Simulation summary

the gas-phase reaction RuO4 + cyclo[NHSiH2NHSiH2] → RuO3(cyclo[NSiH2NHSiH2])(OH) (second reactant: a molecular model of a silazane ring of two Si; surface modeled: silicon nitride) was studied in ωB97M-V//ωB97X-D3(BJ) (remark: not checked against measurements; a structure keeps a stray imaginary mode; a species has a lower, rearranged form), where its heat of reaction ΔH at 298 K equals 101.7 kJ/mol, its reaction Gibbs free energy (T = 100 °C, p = 1 bar) equals 161.5 kJ/mol, its reaction Gibbs free energy (T = 200 °C, p = 1 bar) equals 178.1 kJ/mol, its reaction Gibbs free energy (T = 300 °C, p = 1 bar) equals 194.5 kJ/mol and its reaction Gibbs free energy (T = 400 °C, p = 1 bar) equals 210.8 kJ/mol.

Within r2SCAN+rVV10, polar orthorhombic (Pca21) ZrO2 with Ca on 3.12% of the cation sites and compensating vacancies on 1.56% of the O sites (Zr31CaO63 SQS (one configuration), (001) film strained biaxially by +3%, collective polarization reversal with role reversal of polar and spacer layers) (remark: this method missed its lab check; the path passes a structure below both polar states; real films switch at far lower fields) is found to have an E_c,int from the path's maximum slope, forward direction of 25.6 MV/cm and an intrinsic switching field from the maximum slope of the energy path, backward of 26.5 MV/cm.

Hf on Zn's site in ZnInGaO4 (space group R3m) was studied in r2SCAN with HSE06 band edges + a hydrogenic model with r2SCAN's band mass (remark: spin-orbit coupling matters here, and is left out; less sure for a partly filled d or f shell; the host's gap may be too narrow), where its (+2/+1) thermodynamic transition level above the valence band edge equals 2.92 eV, its (+2/+1) thermodynamic transition level below the conduction band edge equals 0.11 eV, its (+1/0) thermodynamic transition level above the valence band edge equals 3.00 eV and its (+1/0) thermodynamic transition level below the conduction band edge equals 0.03 eV.

gaseous Ir(C5Me5)(CO)2 was studied in ωB97M-V//PBE0-D3(BJ), where its spin multiplicity 2S+1 of the electronic ground state equals 1.

single In atom on suspended h-BN monolayer with a tetravacancy centred on one N whose 6 edge atoms are each terminated by one H (at the saddle point for penetration through the sheet) was studied in r2SCAN+rVV10, where its E_def of the sheet equals 0.87 eV.

Within rev-vdW-DF2, a CH2NH surface species on tetragonal MoSi2(110) with Mo and Si in the outermost layer is found to have a ZPE change on adsorption of 0.06 eV, a net charge of the adsorbed species by Bader analysis of -1.36 e, a work function change upon adsorption at one adsorbate per 1.25 nm² of -0.38 eV and a highest-frequency harmonic mode of the adsorbate of 3331 1/cm.

Within ωB97X-D3(BJ), gaseous RuClBr (name: bromochlororuthenium) is found to have an ω_1 (harmonic, 4 modes in ascending order) of 54 1/cm, an ω_2 (harmonic, 4 modes in ascending order) of 56 1/cm, an ω_3 (harmonic, 4 modes in ascending order) of 269 1/cm and an ω_4 (harmonic, 4 modes in ascending order) of 408 1/cm.

Within r2SCAN-D4//ωB97X-D3(BJ), the gas-phase dissociation Zn(CH2Ph)Cl → ZnCl + CH2Ph (remark: not checked against measurements) is found to have a bond cleavage energy at 0 K of 2.41 eV.

Within ωB97M-V//r2SCAN+rVV10, SF6 adsorbed on hydroxylated α-Al2O3(0001), with 15.3 bridging OH per nm² (coverage 0.73 per nm², intact) (remark: not checked against measurements) is found to have an adsorption energy (negative if bound) of -0.27 eV.

A defect pair of N on the O site and an O vacancy in wurtzite zinc oxide (space group P63mc) (charge -1, Cs symmetry, local vibrational mode: the 3rd highest of 3, mainly a stretch of Zn-N) was studied in r²SCAN (remark: may lie within the host's longitudinal optical band), where its fraction of the mode's kinetic energy localized on the defect's N atom equals 0.78, its mode KE fraction on one Zn (1.93 Å from defect N) equals 0.05 and its angle of the mode eigenvector to the crystallographic c axis at the defect's nitrogen atom equals 11 deg.

Within harmonic transition-state theory on rev-vdW-DF2, AlFI(a) → AlF(a) + I(a) on IrAl(110)-Al/Ir (remark: this method missed its lab check on barriers; DFT didn't follow the whole path) is found to have a log10 of the forward rate constant in s⁻¹ at 200 °C of 10.6, a log10 of the forward rate constant in s⁻¹ at 300 °C of 10.9, a log10 of the forward rate constant in s⁻¹ at 400 °C of 11.1 and a log10 k_b (s⁻¹ per site, unit coverages) at 300 °C of 6.7.

SrPdIn2 (space group Cmcm) (r²SCAN geometry, a < c < b setting) was studied in HSE06, where its specific Sharvin conductance, (111) plane equals 0.401 ×10¹⁵ S/m².

the gas-phase dissociative electron attachment e⁻ + SiMe2Ph → SiMe2 + Ph⁻ was studied in B2GP-PLYP-D3(BJ)//ωB97X-D3(BJ) (remark: not checked against measurements), where its thermochemical reaction threshold ΔE(0 K) equals 2.22 eV.

Within TASK on r2SCAN geometries, Ge (Fd-3m) doped with 0.781 at.% substitutional P (3.4×10²⁰ cm⁻³) (periodic charge-neutral doping, pristine r2SCAN lattice constants, SOC not included, using the L-valley conduction band edge) (remark: not checked against measurements) is found to have a free-electron density normalized to the dopant density (n/N_dop) of 1.

Within ωB97M-V//ωB97X-D3(BJ), gaseous TeMe(NHMe) (name: methyl(methylamido)tellurium) is found to have a tellurium 5p content of the orbital vacated by vertical electron removal of 94 % and a r.m.s. radius of the orbital that loses an electron on vertical ionisation of 1.6 Å.

H2 adsorbed on a full inhibitor layer of butanethiol (bound by BuSH + OH* → C4H9S* + H2O; 2.7 per nm²) on OH-terminated amorphous TiO2 (4.1 OH nm⁻²) (lateral cell area: 1.46 nm²) was studied in r2SCAN+rVV10 (remark: this method missed its lab check on layers' densities and losses; one patch of a glass that a learned potential made), where its E_ads of the molecule (negative = bound) equals -0.10 eV.

An O atom (bonded to 2 Ga and 1 Zn; 1.95 Å from the defect) at interstitial H (charge +1; as a hydroxyl; nearest metals Zn at 2.4 Å, In at 2.4 Å, Zn at 2.6 Å, Ga at 2.7 Å and Zn at 2.9 Å) in amorphous phase of In-Ga-Zn-O with 2:2:1 cation stoichiometry was studied in r²SCAN (remark: not checked against measurements; a learned potential made the glass; without the cell's charged background, about 0.2 eV higher per unit of positive charge; with the core hole its sign may differ), where its initial-state O 1s core-level binding energy shift relative to the O average in the defect-free film equals 0.28 eV and its defect-induced initial-state shift in the O 1s binding energy of the same atom equals 0.16 eV.

the gas-phase dissociative ionization e⁻ + Ir(Me-amd)(C2H4) → Ir(Me-amd) + C2H4⁺ + 2 e⁻ (Me-amd: N,N'-dimethylacetamidinato) was studied in PBE0-D3(BJ)//ωB97X-D3(BJ) (remark: not checked against measurements), where its thermochemical reaction threshold ΔE(0 K) equals 12.93 eV.

Within r2SCAN-D4//ωB97X-D3(BJ), the gas-phase dissociative ionization e⁻ + BaCl2 → BaCl + Cl⁺ + 2 e⁻ (remark: not checked against measurements) is found to have a thermochemical reaction threshold ΔE(0 K) of 18.06 eV.

the ninth transition state in the aqueous cleavage of the Si-N bond of Si(NH2)2F-NHSiH3 (a cluster model of silicon nitride) by F⁻ (6 further explicit waters, etchant at 1 mol/L, associative path; at this point: Si-N breaks) was studied in B3LYP-D4/C-PCM, where its internuclear distance of the scissile Si–N bond to the leaving group equals 2.630 Å and its magnitude of the unstable-mode frequency equals 90 1/cm.

A defect pair of a substitutional S impurity and Cl in an interstitial position in diamond cubic silicon (space group Fd-3m) (charge 0, spin 1/2, about Cs symmetry, nucleus: Si with 4 Si at 2.35 to 2.36 Å, 5.57 Å from the atom with the most spin) was studied in DD-PBE0 on HSE06 geometries (remark: the isotropic part lacks core polarization), where its isotropic HFCC of ²⁹Si equals -38.2 MHz and its A_dip(²⁹Si) (A∥ = A_iso + 2A_dip) equals -1.80 MHz.

CH3CHC(O)CHCCHCHC adsorbed on the Ru (0001) facet was studied in rev-vdW-DF2, where its net charge of the adsorbed species by Bader analysis equals -1.42 e, its work function change upon adsorption at one adsorbate per 1.02 nm² equals -0.76 eV and its highest-frequency harmonic mode of the adsorbate equals 3045 1/cm.

Within transition-state theory on r2SCAN+rVV10, the reaction SiH4(g) + H* → SiH3* + H2(g) (exchange with a surface group; the molecule's H atom bonds to the surface group's H atom, and the rest of the molecule stays on the surface) at a surface N atom on H/GaN(000-1) (H on 3 of every 4 surface atoms, 1.05 nm² slab cell) (remark: not checked against measurements) is found to have a log10 of the reaction rate per free site in s⁻¹ from the gas at 1 Torr and 700 °C of 1.1, a log10 of the reaction rate per free site in s⁻¹ from the gas at 1 Torr and 900 °C of 1.4, a log10 of the reaction rate per free site in s⁻¹ from the gas at 1 Torr and 1100 °C of 1.7, a log₁₀ of the first-order rate constant for reaction from the adsorbed state, in s⁻¹, at 700 °C of 9.3, a log₁₀ of the first-order rate constant for reaction from the adsorbed state, in s⁻¹, at 900 °C of 9.9 and a log₁₀ of the first-order rate constant for reaction from the adsorbed state, in s⁻¹, at 1100 °C of 10.3.

Within r²SCAN, O at the coincidence interface of Cu(111) with Si-terminated 3C-SiC(111) (one solute atom per 0.72 nm², matched at 13:9 surface cells, rotated by 13.9°, SiC strained by -1.4% and -1.4%) (remark: not checked against measurements; an idealized interface, with no sites tried inside the SiC) is found to have an energy change on moving the solute from an interstitial site in bulk Cu to the most stable segregation site of -2.67 eV.